Ru in P63/mmc, Mo-H pair (Mo on Ru's site and interstitial H), 96-site supercell, 4.51 Å apart, sharing 1 host neighbour, H beside 6 Ru | PBEsol on rescaled r²SCAN geometries (remark: not checked against measurements) | binding energy E_b (positive values indicate an attractive interaction): 0.008 eV
fluorine-passivated Si0.5Ge0.5(100)-2×1 surface with a single F bonded to every dimer atom, etch step (*Ge)(*Si)SiF2 + H(g) → (*Ge)SiHF2 + *Si• (H• breaking the Si-Si back bond; once the site has reacted with 1 F2), at a site with one Si that starts bonded to F at 1.59, F at 1.59, Si at 2.34 and Ge at 2.38 Å, whose 2.34 Å bond breaks, 1.22 nm² cell | r²SCAN+rVV10 (remark: one random arrangement of the alloy) | Δμ_z per cell (surface with adsorbed products − initial surface, z pointing out of the surface): 0.15 e Å
rutile TiO2 in P42/mnm, Mo on Ti's site, charge -1, spin 3/2, about D2h symmetry, nucleus: O with 3 Ti at 1.93 to 2.02 Å, 3.48 Å from the atom with the most spin, mean of 4 alike | r²SCAN on HSE06 geometries (remark: the sign means little, as η is near 1) | C_Q(¹⁷O): 1.31 MHz
amorphous Al2O3 surface model (OH coverage = 7.2 nm⁻²), band of the bend of OH bonded to Al (mixed with the Al-O stretch of O bonded to two Al and Hf; one mode per cell) at the reacting site after the step O-H* + HfCl4 → O-HfCl3* + HCl, A_cell = 1.1 nm² | rev-vdW-DF2 (remark: such values missed their lab check in r2SCAN+rVV10; one small patch, and a learned potential made the glass; other bonds also changed, which the equation doesn't show; the product may have lower forms) | ν̃_harm: 729 cm^-1
clean (110) surface of tantalum, band of the bend of CH bonded to two C and two Ta (the 2nd highest in wavenumber of 9 such; 2 modes per cell) at the reacting site after the step RuCp2 → Ru(C5H5)* + C5H5*, A_cell = 1.2 nm² | PBEsol (remark: such values missed their lab check in r2SCAN+rVV10; the product may have lower forms) | intensity-weighted band center in the harmonic approximation: 1196 cm^-1
aqueous cleavage of the Si-O bond of SiF-O at a bridgehead of the cage Si(OSiH2O)3SiH (a cluster model of SiO2) by HF2⁻, explicit solvation by 3 further H2O, 1 mol dm⁻³ etchant, by an associative mechanism | ωB97M-V/C-PCM//B3LYP-D4 (remark: this method missed its lab check) | free energy of activation ΔG_act (25 °C, max. rise from reactants or any prior minimum): 49.3 kJ mol⁻¹ | per-bond log10 TST rate (rate in s⁻¹) for 1 M etchant at T = 25 °C: 4.2
cubic In2O3, hafnium–zinc defect pair (Hf_In–Zn_In), charge 0, on the In site with 6 O at 2.13 to 2.23 Å and the In site with 6 O at 2.18 Å, atom: O with 1 Hf at 2.12 Å, 2 In at 2.13 to 2.19 Å and 1 Zn at 2.24 Å, 2.1 Å from the defect | PBEsol ΔSCF on r²SCAN geometries (remark: such values missed their lab check) | O 1s core-electron binding energy shift (ΔCEBE) relative to the pristine lattice: -0.10 eV
amorphous In-Zn-O with In:Zn = 1:2, In atom (bonded to 5 O; 3.35 Å from the defect) at an O vacancy holding one H (charge -1; as H on metal; the missing O was bonded to 5 Zn; nearest metals Zn at 1.8 Å, Zn at 1.9 Å, Zn at 2.1 Å, Zn at 2.2 Å and Zn at 2.3 Å) | LAK on r²SCAN geometries (remark: such values missed their lab check, which had only other elements; a learned potential made the glass; it may ionize in a larger cell; metals trap two of the electrons, and in HSE06 such forms are almost never as stable as charge +1) | ¹¹⁵In C_Q: -158 MHz
reaction [Ce(H2O)8]³⁺ + C5H7NO4²⁻ ⇌ [Ce(C5H7NO4)(H2O)5]⁺ + 3 H2O in aqueous solution, ligand, in any protonation state: L-glutamate | ωB97M-V/SMD//B3LYP-D4 with 12 explicit outer waters (remark: this method missed its lab check; the method's mean absolute error on like measurements is 2.5 log units) | binding constant expressed as log10 K at 25 °C: 8.3 | ΔG°_rxn(25 °C): -47.2 kJ mol⁻¹
α-cristobalite SiO2(101) with 4.9 single silanols per nm², band of the O-H stretch of weakly hydrogen-bonded OH bonded to B (one mode per cell) at the reacting site before the step B-O-H* + HfCl4 → B-O-HfCl3* + HCl (earlier: BCl3 binds at O-H and loses Cl as HCl, then H2O replaces the grafted group's Cl with OH, releasing HCl (twice)), 1.6 nm² cell | PBEsol (remark: not checked against measurements; rough, from few k-points) | IR band intensity per simulation cell (sum over both field directions parallel to the surface): 140 km/mol
wet chemical oxidation of the Ge-Si bond in SiGe (cluster model GeH2(SiH3)-SiH3) by aqueous H2O2, [etchant] = 1 mol/L, no additional explicit waters, single-step oxidation | ωB97M-V/C-PCM//B3LYP-D4 (remark: this method missed its lab check; the change with temperature is unreliable; ωB97M-V's barriers for Ge and SiGe are far above those from measured etch rates) | per-bond log10 TST rate (rate in s⁻¹) for 1 M etchant at T = 80 °C: -13.2
F diffusing outward at the Pd(111) surface, F coverage 10.1 atoms/nm² (6 per cell), most weakly bound atom moving from its most stable subsurface site (depth ≤ 2.15 Å) to its most stable surface site, the rest staying adsorbed | BEEF-vdW on rescaled rev-vdW-DF2 geometries (remark: not checked against measurements; a host atom moved far off its site; metastable, as a structure with a displaced host atom lies lower; the saddle leads to a state with a displaced host atom; not the effective barrier, as the route passes a lower minimum that would trap the atom) | E_TS − E_IS without zero-point energy: 0.02 eV
Ge-I, aluminum–carbon defect pair (Al_Ge–C_Ge), at the measured lattice, charge -1, C3v symmetry, atom: the defect's Al, with 1 C and 3 Ge as neighbours | r²SCAN | Einstein frequency along the stiffest axis (all other atoms fixed): 345 cm^-1 | single-atom vibrational frequency along the axis of intermediate stiffness with all other atoms frozen: 306 cm^-1 | ν̃_E (softest axis, all other atoms fixed): 306 cm^-1
borophosphosilicate glass with three B and two P to 14 Si (modelled as Si28B6P4O75), reaction P-O + H2S → P-SH + H-O of one molecule with one P-O bond, at one 1.56 Å bond picked as typical, with the attacked P bonded to 4 O, and the leaving O to 1 P and 1 Si at an angle of 134° to the bond | r²SCAN+rVV10 (remark: the glass is a bond-switching model) | calculated electronic gap of the cell at k = 0 before the gas molecule enters: 5.71 eV | calculated supercell band gap at Γ with the unreacted molecule nearby: 4.01 eV | calculated E_g(Γ) of the product cell: 4.80 eV
amorphous In-Ga-Zn oxide (In:Ga:Zn = 1:3:2), O atom (bonded to 1 Ga and 2 Zn; 2.94 Å from the defect) at an O vacancy (charge +2; the missing O was bonded to 1 In, 1 Ga and 2 Zn; nearest metals Ga at 2.0 Å, Zn at 2.1 Å, Zn at 2.5 Å, In at 2.7 Å and Ga at 3.5 Å) | LAK on r²SCAN geometries (remark: such values missed their lab check; a learned potential made the glass; includes a lasting rearrangement of the glass) | C_Q(¹⁷O): 4.01 MHz
bare (0001)-oriented β-Si3N4 surface, C atom (bonded to 2 C and Co) of intact adsorbed dicobalt hexacarbonyl tert-butylacetylene, surface coverage 0.67 nm⁻² | HSE06 ΔSCF on r²SCAN+rVV10 geometries (remark: its lab check passed, but had no case like this; the surface is metastable, as it has a lower form; partly dissociated, with a bond stretched by over 18%; at best metastable, as a reacted form is lower; a bond of the surface opens) | C 1s core ionization energy (relative to the vacuum level of the surface with no adsorbate, calibrated using one experimental peak): 288.50 eV